the interface between Au2Pb and ZnO(0001) was studied in r2SCAN with HSE06 band edges (remark: this method failed its lab check), where its n-type Schottky barrier equals -0.03 eV and its p-type Schottky barrier equals 2.53 eV.

monolayer α-In2Se3 (octahedral In down) on Ru(11-20) was studied in r2SCAN+rVV10 with HSE06 band edges (remark: the sheet didn't stay whole; this method failed a lab check: a barrier's change between two contacts, against spectra), where its n-type Schottky barrier equals -0.125 eV and its p-type Schottky barrier equals 1.663 eV.

TiTc(110) on top of MgPSe3(0001) was studied in r2SCAN+rVV10 with HSE06 band edges (remark: this method failed a lab check: a barrier's change between two metals on one substrate), where its n-type Schottky barrier equals 1.63 eV and its p-type Schottky barrier equals 1.38 eV.

the Mg(0001)/wurtzite-structured AlN(11−20) interface was studied in r2SCAN+rVV10 with HSE06 band edges, where its n-type Schottky barrier equals 2.50 eV. In experiments on Mg on AlN, the Schottky barrier for electrons is 1.64 eV (film, counter-electrode).

Within r2SCAN with hybrid band edges, amorphous B2O3 on a Ga2AsP substrate (remark: a learned potential made the glass; this method failed its lab check) is found to have a conduction band offset (CBO, B2O3 minus Ga2AsP) of 4.107 eV and a valence band offset (VBO, barrier for holes from Ga2AsP into B2O3) of 4.462 eV.

the interface between Ga and GaSb(100) was studied in r2SCAN with HSE06 band edges (remark: this method failed a lab check: a barrier's change between two contacts on one III–V crystal; this method failed a lab check: a barrier's change between two nitrides or other such compounds on Si or Ge), where its n-type Schottky barrier equals 0.50 eV and its p-type Schottky barrier equals 0.03 eV. Experiment gives Ga on GaSb a Schottky barrier for electrons of 0.47 eV (single crystal, (110) face, in situ cleaved, n-type, UPS).

the interface between CoGa and AlAs(001) was studied in r2SCAN with HSE06 band edges (remark: this method failed a lab check: a barrier's change between two contacts on one III–V crystal; this method failed a lab check: a barrier's change between two nitrides or other such compounds on Si or Ge), where its n-type Schottky barrier equals 1.04 eV and its p-type Schottky barrier equals 0.95 eV.

Within r2SCAN+rVV10 with HSE06 band edges, Ta(110) on top of ZnSnF6(01-12) (remark: this method failed a lab check: a barrier's change between two metals on one substrate) is found to have an n-type Schottky barrier of 0.16 eV and a p-type Schottky barrier of 6.17 eV.

Fm-3m DyH2(110) on Pa-3 FeS2(100) was studied in r2SCAN+rVV10 with HSE06 band edges (remark: this method failed a lab check: a barrier's change between two metals on one substrate; 4f levels left out), where its n-type Schottky barrier equals 0.31 eV and its p-type Schottky barrier equals 1.93 eV.

Au(111) on Al2SiO5(101) (andalusite structure) was studied in r2SCAN+rVV10 with HSE06 band edges, where its n-type Schottky barrier equals 2.81 eV.

Pd7Se4(110) on top of KNdTe2(10-14) was studied in r2SCAN+rVV10 with HSE06 band edges (remark: this method failed a lab check: a barrier's change between two metals on one substrate; 4f levels left out), where its n-type Schottky barrier equals 0.88 eV and its p-type Schottky barrier equals 0.71 eV.

the interface between W2B and Ge(111) was studied in r2SCAN with HSE06 band edges (remark: this method failed its lab check), where its n-type Schottky barrier equals 0.59 eV and its p-type Schottky barrier equals 0.06 eV.

Within HSE06, Bi in place of Si at the interface of WSi2(110) on Si(001) (1.12×10¹⁴ per cm²) (remark: an idealized interface; the same calculation in r2SCAN failed its lab check) is found to have an electron Schottky barrier height of 0.64 eV and a Schottky barrier height for holes of 0.51 eV.

the interface between Sc and SiGe(100) was studied in r2SCAN with HSE06 band edges, where its n-type Schottky barrier equals 0.25 eV and its p-type Schottky barrier equals 0.78 eV.

Within r2SCAN+rVV10 with HSE06 band edges, LaPb3(100) on top of MnS(100) (remark: this method failed a lab check: a barrier's change between two metals on one substrate) is found to have an n-type Schottky barrier of 1.03 eV and a p-type Schottky barrier of 1.79 eV.

Cmcm CaTi2O4(001) on Pnnm InS(010) was studied in r2SCAN+rVV10 with HSE06 band edges (remark: this method failed a lab check: a barrier's change between two metals on one substrate), where its n-type Schottky barrier equals 0.81 eV and its p-type Schottky barrier equals 1.07 eV.

Within r2SCAN with HSE06 band edges, the interface between PdSi and Si(111), with interfacial Pt (remark: this method failed its lab check) is found to have an n-type Schottky barrier of 0.62 eV and a p-type Schottky barrier of 0.50 eV.

Within r2SCAN+rVV10 with HSE06 band edges, P213 PdGa(100) on C2/m In2Si2O7(010) (remark: this method failed a lab check: a barrier's change between two metals on one substrate) is found to have an n-type Schottky barrier of 1.37 eV and a p-type Schottky barrier of 3.41 eV.

the Ir(001)/spinel-structured MgGa2O4(001) interface was studied in r2SCAN+rVV10 with HSE06 band edges, where its n-type Schottky barrier equals 1.79 eV.

the Os(0001)/lithium niobate-structured LiNbO3(11−20) interface was studied in r2SCAN+rVV10 with HSE06 band edges, where its n-type Schottky barrier equals 1.38 eV.

ScZn12 on 4H-SiC(0001) was studied in r2SCAN with HSE06 band edges (remark: this method failed its lab check), where its n-type Schottky barrier equals 1.53 eV and its p-type Schottky barrier equals 1.60 eV.

Within r2SCAN+rVV10 with HSE06 band edges, Fm-3m Pt(100) on P21/c CaTiSiO5(100) (remark: this method failed a lab check: a barrier's change between two metals on one substrate) is found to have an n-type Schottky barrier of 1.20 eV and a p-type Schottky barrier of 3.54 eV.

P63/mmc Hf2S(0001) on Fm-3m LiF(100) was studied in r2SCAN+rVV10 with HSE06 band edges (remark: this method failed a lab check: a barrier's change between two metals on one substrate), where its n-type Schottky barrier equals 4.89 eV and its p-type Schottky barrier equals 6.96 eV.

the Fe(110)/rock salt-structured CaO(001) interface was studied in r2SCAN+rVV10 with HSE06 band edges, where its n-type Schottky barrier equals 1.86 eV.

the Pd(111)/B-type pentoxide-structured Nb2O5(110) interface was studied in r2SCAN+rVV10 with HSE06 band edges, where its n-type Schottky barrier equals 1.68 eV.

Within r2SCAN with HSE06 band edges, the interface between TiNi and c-BN(001) (remark: this method failed its lab check) is found to have an n-type Schottky barrier of 3.46 eV and a p-type Schottky barrier of 2.32 eV.

Within r2SCAN with HSE06 band edges, the interface between Nb3Ge and 6H-SiC(000-1) (remark: this method failed its lab check) is found to have an n-type Schottky barrier of 1.30 eV and a p-type Schottky barrier of 1.61 eV.

Within r2SCAN+rVV10 with HSE06 band edges, the Co(0001)/lithiophosphate-structured Li3PO4(110) interface is found to have an n-type Schottky barrier of 4.89 eV.

Within r2SCAN with HSE06 band edges, the interface between Ni2In3 and Ge(100) (remark: this method failed its lab check) is found to have an n-type Schottky barrier of 0.63 eV and a p-type Schottky barrier of 0.03 eV.

Within r2SCAN+rVV10 with HSE06 band edges, Y4C5(100) on top of cubic CdSe(110) (remark: this method failed a lab check: a barrier's change between two metals on one substrate) is found to have an n-type Schottky barrier of -0.08 eV and a p-type Schottky barrier of 1.47 eV.

the interface between ScSi and Ga2AsSb(001) was studied in r2SCAN with HSE06 band edges (remark: this method failed a lab check: a barrier's change between two contacts on one III–V crystal; this method failed a lab check: a barrier's change between two nitrides or other such compounds on Si or Ge), where its n-type Schottky barrier equals 0.07 eV and its p-type Schottky barrier equals 0.34 eV.

PtSi(101) on top of AgAlSe2(110) was studied in r2SCAN+rVV10 with HSE06 band edges (remark: this method failed a lab check: a barrier's change between two metals on one substrate), where its n-type Schottky barrier equals 1.03 eV and its p-type Schottky barrier equals 1.28 eV.